Calculated properties

- Nb5Te4 (space group I4/m), neutral interstitial H atom, niobium-rich, 27 atoms/cell: PBE (remark: doubtful: it includes the strain energy of another functional's geometry) ΔEf 0.0 eV